| Crystal | Symmetry | System | Method | Remark | Result |
|---|---|---|---|---|---|
| EuIn2SiGe | P4mm | 1 + 1 superlattice | PET-OMat-S (machine-learned potential) | - | atomic volume 30 Å^3/atom |
| gallium(II) sulfide | - | two-dimensional structure | LDA+SOC | - | EA 4.0 eV |
| ZrWSSe3 | No. 164 | 2 + 2 superlattice | rVV10 | - | ρ_calc 6.585 g/cm³; average nearest-neighbor distance 2.609 Å; lattice parameter a 3.507 Å; lattice constant c 25.76 Å; mean bond length at the Zr site for 6-fold coordination 2.636 Å; mean bond length at the W site for 6-fold coordination 2.607 Å |
| ordered Sn0.5Ge0.5Se | No. 8 | - | PBE | - | formation energy from the elements -0.3 eV atom⁻¹ |
| platinum disulfide | - | two-dimensional structure | r²SCAN | - | calculated lowest direct band-gap energy E_dir 2.163 eV |
| ZrTiCl2F2 | No. 187 | 1 + 1 superlattice | PBEsol | doubtful: it includes the strain energy of another functional's geometry | formation energy from the elements -1.9 eV atom⁻¹ |
| MnNiSeTe | No. 156 | - | PBE | - | calculated E_g 0.0 eV |
| AgNi2In | No. 123 | - | PBE | - | incompressibility 129 GPa |
| MgLaScO4 | No. 129 | 2 + 2 superlattice | r²SCAN | - | formation energy from the elements -3.3 eV atom⁻¹ |
| Mg2Zn2SSeTe2 | No. 99 | 1 + 1 superlattice | PBE | - | D(E) averaged from about 0.4 eV below to about 0.4 eV above E_F 0.128 states/eV per atom |
| Ga2PAs | Pmn21 | - | PBE | - | atomic volume 22 Å^3/atom |
| CdI2 | - | sheet | HSE06 | - | E_vac − E_VBM 7.2 eV |
| BiSbSe2Te | - | two-dimensional structure | LDA | - | calculated lowest direct band-gap energy E_dir 1.173 eV |
| HfZrO4 | P-4m2 | - | PBEsol | - | lattice parameter a 3.569 Å; lattice constant c 5.154 Å; ρ_calc 8.440 g/cm³; average nearest-neighbor distance 2.067 Å; mean bond length at the Zr site for 4-fold coordination 2.073 Å |
| HgPbMg2Se4 | P3m1 | 2 + 2 superlattice | r²SCAN | - | ρ_calc 5.347 g/cm³; average nearest-neighbor distance 2.639 Å; lattice parameter a 4.301 Å; lattice constant c 29.94 Å; mean bond length at the Hg site for 4-fold coordination 2.668 Å; mean bond length at the Pb site for 4-fold coordination 2.953 Å |
| Sn2Ge2S3Se4Te | No. 156 | 2 + 2 superlattice | r2SCAN+D3(BJ) | - | ρ_calc 5.349 g/cm³; average nearest-neighbor distance 2.597 Å; lattice parameter a 3.674 Å; lattice constant c 24.50 Å; mean bond length at the Sn site for 6-fold coordination 2.678 Å; mean bond length at the Ge site for 6-fold coordination 2.558 Å |